Computed values

| crystal | space group | case | functional | result |
|---|---|---|---|---|
| diamond cubic Si | Fd-3m | C on Si's site next to Sb on Si's site, charge -1, Cs but nearly C3v symmetry, atom: the defect's C, with 3 Si as neighbours | r2SCAN | on-site IFC along the stiffest principal axis (rest of the lattice fixed) 22.0 eV/Å²; on-site IFC (intermediate axis, other atoms fixed) 20.6 eV/Å²; lowest eigenvalue of the single-atom Hessian (all other atoms frozen) 2.93 eV/Å² |
| gaseous TaO2Cl | - | name: chlorodioxotantalum | ωB97M-V without VV10//ωB97X-D3(BJ) | total dipole moment 5.16 D |